DFT results

Ti6IrCo (I4/mmm) / DFT-PBEsol / net magnetic moment μ 0.08 Bohr magnetons per atom